5-layer stack of MoS2 in AbA CaC AbA BaB AbA stacking, sites lettered from the bottom, anions in capitals by r2SCAN+rVV10 (remark: not checked against measurements) → CBM energy at the K point referenced to the top-surface vacuum level -4.444 eV, CBM weight on layer 1 from the bottom 0.00 %, CBM weight on layer 2 from the bottom 100 %, CBM weight on layer 3 from the bottom 0.00 %, CBM weight on layer 4 from the bottom 0.00 %, CBM weight on layer 5 from the bottom 0.00 %
5-layer stack of WSe2 in AbA CaC BcB CaC AbA stacking, sites lettered from the bottom, anions in capitals by HSE06 on r2SCAN+rVV10 geometries (remark: not checked against measurements) → conduction band minimum at 0.56 of the way along Γ–K relative to the top vacuum level -3.652 eV, CBM weight on layer 1 from the bottom 6 %, CBM weight on layer 2 from the bottom 24 %, CBM weight on layer 3 from the bottom 41 %, CBM weight on layer 4 from the bottom 24 %, CBM weight on layer 5 from the bottom 6 %
5-layer stack of BN in Ab Ba Cb Ba Ab stacking, sites lettered from the bottom, anions in capitals by HSE06 on r2SCAN+rVV10 geometries (remark: not checked against measurements) → CBM energy at the M point referenced to the top-surface vacuum level -1.012 eV, CBM weight on layer 1 from the bottom 14 %, CBM weight on layer 2 from the bottom 24 %, CBM weight on layer 3 from the bottom 25 %, CBM weight on layer 4 from the bottom 24 %, CBM weight on layer 5 from the bottom 14 %
5-layer stack of InSe in AbbA BccB CaaC AbbA BccB stacking, sites lettered from the bottom, anions in capitals by HSE06 on r2SCAN+rVV10 geometries (remark: not checked against measurements) → Γ-point CB edge position vs. top vacuum level -4.449 eV, CBM weight on layer 1 from the bottom 12 %, CBM weight on layer 2 from the bottom 22 %, CBM weight on layer 3 from the bottom 27 %, CBM weight on layer 4 from the bottom 24 %, CBM weight on layer 5 from the bottom 14 %
5-layer stack of WS2 in AbA BaB CbC BcB CbC stacking, sites lettered from the bottom, anions in capitals by r2SCAN+rVV10 (remark: not checked against measurements) → conduction band minimum at 0.53 of the way along Γ–K relative to the top vacuum level -4.078 eV, CBM weight on layer 1 from the bottom 4 %, CBM weight on layer 2 from the bottom 13 %, CBM weight on layer 3 from the bottom 33 %, CBM weight on layer 4 from the bottom 36 %, CBM weight on layer 5 from the bottom 14 %
5-layer stack of H-MoTe2 in AbA BcB CaC AbA BcB stacking, sites lettered from the bottom, anions in capitals by rev-vdW-DF2 with spin-orbit coupling (remark: not checked against measurements) → conduction band minimum at 0.63 of the way along Γ–K relative to the top vacuum level -4.292 eV, CBM weight on layer 1 from the bottom 29 %, CBM weight on layer 2 from the bottom 40 %, CBM weight on layer 3 from the bottom 22 %, CBM weight on layer 4 from the bottom 7 %, CBM weight on layer 5 from the bottom 1 %